Computed values

## Mg2SSe in P-4m2, +1.5% biaxial strain in the (100) plane
PBEsol results
average volume per atom: 24.7 Å^3/atom